DFT results

| Formula | Symmetry | System | measured | Method | Remark | Surface energy [J/m2] |
|---|---|---|---|---|---|---|
| PtAl(1 1 0) surface | P4/mmm | 11.4 Å film | - | PBE | - | 0.8 |
| LaHg2 | P6/mmm | (11-20) surface, 5.0 Å film | - | r2SCAN+D4 | doubtful: it includes the strain energy of another functional's geometry | 1.0 |
| α-cristobalite SiO2 | P41212 | (001) surface, 5.3 Å film | SiO2 (phase not stated): mean surface energy = 0.3 J/m² | PBEsol | - | 2.1 |
| Mg2LaNi(0 0 1) surface | Cmcm | 12.4 Å film | - | PBEsol | - | 1.0 |